First-principles data

formula  symmetry  system  method  remark  result  experiment
Zn5HgS3Se3  P3m1, no. 156  -  r²SCANh  -  calculated energy gap 1.86 eV  -
zinc-blende MgSe  F-43m  +2.25% biaxial strain in the (111) plane  GW (G₀W₀@HSE06)  -  calculated E_g (direct) 4.327 eV  unstrained MgSe (zincblende, F-43m): band gap 4.0 eV
L21 Ru2TiGe  -  shear strain of +1.8% between the [110] and [001] directions  HSE06  doubtful  calculated E_g (direct) 0.829 eV  -
TlMgCl3  Pm-3m, no. 221  -  SevenNet-0 (machine-learned potential)  -  cell volume per atom 25.6 Å³/atom  -